| crystal | space group | functional | average volume per atom [Å3/atom] |
|---|---|---|---|
| Ge2 Mo1 Si2 Ta1 | C2/m, No. 12 | optB88-vdW | 15.4 |
| NaCuF2 | P63/mmc | vdW-DF | 13.0 |
| Ba2 O5 Y2 | Ima2, No. 46 | HSE06 | 18.5 |
| Bi1 La1 O2 Se1 | I4mm, No. 107 | r²SCAN | 19.6 |